orthorhombic AgSbSe (space group Pmn21, orthorhombic) by r2SCAN+rVV10 => density of states within about 0.2 eV of the Fermi level 0.333 states/eV per atom
hexagonal GaV4GeC2 (space group P-6m2, hexagonal) by MS0 => density of states within about 0.2 eV of the Fermi level 0.493 states/eV per atom
hexagonal Ru3Nb (space group P63/mmc, hexagonal) by HISS => density of states within about 0.2 eV of the Fermi level 0.789 states/eV per atom
La4Mg3Ga (space group R-3m), +3% uniaxial strain along [1-100] by r2SCAN+SOC => density of states within about 0.2 eV of the Fermi level 1.091 states/eV per atom, energy relative to the unstrained cell 4.510 meV/atom, uniaxial stress, positive in tension 1.502 GPa
tetragonal ZnAgCu2 (space group P4/mmm, tetragonal) by WC => density of states within about 0.2 eV of the Fermi level 0.290 states/eV per atom
trigonal Sn3Ge4C (space group P3m1, trigonal), P = 6 GPa by DFT-r2SCAN => density of states within about 0.2 eV of the Fermi level 0.135 states/eV per atom
tetragonal InAg2Au (space group P4/mmm, tetragonal) by HSEsol => density of states within about 0.2 eV of the Fermi level 0.237 states/eV per atom, mean Fermi velocity 14.36 10⁵ m/s
Ti2C (space group P-3m1) by DFT-HSE06 => density of states within about 0.2 eV of the Fermi level 0.425 states/eV per atom
trigonal V2TaSiC4 (space group P3m1, trigonal), -1% isotropic strain within the (10-10) plane by DFT-r2SCAN => density of states within about 0.2 eV of the Fermi level 0.575 states/eV per atom, energy relative to the unstrained cell 2.847 meV/atom, mean in-plane stress, positive in tension -3.934 GPa
orthorhombic W2VTiN2 (space group Imm2, orthorhombic) by DFT-HSE06 => density of states within about 0.2 eV of the Fermi level 0.367 states/eV per atom
orthorhombic GaTa3C (space group Cmcm, orthorhombic) by DFT-HSE06 => density of states within about 0.2 eV of the Fermi level 0.270 states/eV per atom
RuGe (space group R-3m) by DFT-r2SCAN => density of states within about 0.2 eV of the Fermi level 1.190 states/eV per atom, mean Fermi velocity 2.896 10⁵ m/s, Drude plasma energy (mean over directions) 5.231 eV, Drude plasma energy (in the basal plane) 5.609 eV, Drude plasma energy (along c) 4.380 eV, resistivity times mean free path, ρλ (mean over directions) 6.846 10⁻¹⁶ Ω m²